Crystal  Case  Theory  Remark  Result
the reaction Ir(CH2CHCH2)(CO)* → Ir(CO)* + CH2CHCH2* on Ir(111)  -  RPBE//rev-vdW-DF2  this method puts whole depositions too far uphill  energy change of the surface reaction, each species adsorbed on its own 0.48 eV
C₂H₅(ads) → C₂H₄(ads) + H(ads) on the Mo(111) surface  -  r²SCAN+rVV10//rev-vdW-DF2  not checked against measurements  energy change of the surface reaction, each species adsorbed on its own -0.41 eV
the reaction Mo((CH3)3CN)(N(CH3)2)* → Mo(N(CH3)2)* + (CH3)3CN* on Si-terminated Mo5Si3(110)  -  RPBE//rev-vdW-DF2  this method puts whole depositions too far uphill; a ligand is bound by another atom than usual  energy change of the surface reaction, each species adsorbed on its own -0.70 eV
the reaction CH3N* → CH2N* + H* on Si-terminated C49-TiSi2(021) (axes a < c < b)  -  rev-vdW-DF2  not checked against measurements  energy change of the surface reaction, each species adsorbed on its own 0.24 eV
Pt(111) at a terrace loading of 3.7 O/nm²  etch step *PtO + *O → PtO2(g) (the Pt is an adatom, and takes O from the terrace), 1.07 nm² slab cell  r²SCAN+rVV10  not checked against measurements; its electronic state is in doubt; the path was followed in a higher electronic state  energy of reaction to the adsorbed products, desorption energy not included -0.23 eV; E_des of the gaseous product 2.59 eV
a-HfO₂ (6.7 OH/nm²)  reaction O-H* + MoO2Cl2 → O-MoO2Cl* + HCl at a full inhibitor layer of ethanol (bound by EtOH + OH* → C2H5O* + H2O; 5.9 per nm²), in-plane cell area 1.19 nm²  rev-vdW-DF2//r²SCAN+rVV10  not checked against measurements; a surface atom is drawn up, over an unknown barrier; one patch of a glass that a learned potential made; the separated products may be too high  reaction energy to the fully separated products, referenced to the separated reactants 0.79 eV
*CH₂CH → *C₂H₂ + *H on RuAl(100) (Al-terminated)  -  r²SCAN+rVV10//rev-vdW-DF2  not checked against measurements  energy change of the surface reaction, each species adsorbed on its own 0.63 eV
monolayer MoS2, with one top S in 16 missing  etch step NF3(g) → F (on 2 Mo) + NF2 (near the surface, with no covalent bond to it) (NF3 breaking its N-F bond), 1.40 nm² cell  r²SCAN+rVV10  not checked against measurements; the path was followed in a higher electronic state  ΔE (separated reactants → product) -2.11 eV
bare TiN(100) surface  reaction [C4H9S]* + MoCp2H2 → H* + [C4H9S]MoH(C5H5)2 (MoCp2H2 = bis(cyclopentadienyl)dihydridomolybdenum) at a full inhibitor layer of butanethiol (bound by BuSH → C4H9S* + ½ H2; 5.6 per nm²), less one molecule per cell,, in-plane cell area 1.78 nm²  r²SCAN+rVV10  not checked against measurements; other bonds change too; the reference layer relaxed to a lower form  ΔE, separated reactants → adsorbed products 1.05 eV; reaction energy to the fully separated products, referenced to the separated reactants 2.19 eV
a-SiO₂ (4.1 OH/nm²)  reaction O-H* + Ru(tmm)(CO)3 → O-Ru(CO)3(tmm·H)* (Ru(tmm)(CO)3 = tricarbonyl(trimethylenemethane)ruthenium) at a full inhibitor layer of (3-aminopropyl)triethoxysilane (bound by APTES + H* → SiC7H18NO2* + C2H6O; 1.4 per nm²), in-plane cell area 1.45 nm²  rev-vdW-DF2//r²SCAN+rVV10  not checked against measurements; one patch of a glass that a learned potential made; the slab has a lower form  ΔE, separated reactants → adsorbed products 0.53 eV
clean (110) surface of tungsten  reaction Hf(MeCp)2Me(OMe) → Hf(MeCp)2(OMe)* + Me* (Hf(MeCp)2Me(OMe) = methoxo(methyl)bis(methylcyclopentadienyl)hafnium) at a full inhibitor layer of (dimethylamino)trimethylsilane (bound by SiMe3(NMe2) → SiC5H14N* + ½ H2; 2.0 per nm²), less one molecule per cell,, in-plane cell area 1.48 nm²  r²SCAN+rVV10  not checked against measurements  ΔE, separated reactants → adsorbed products -2.28 eV
*SiBrCl → *SiBr + *Cl on Mo₃Si(110) (Si-terminated)  -  optB88-vdW//rev-vdW-DF2  not checked against measurements  energy change of the surface reaction, each species adsorbed on its own 0.10 eV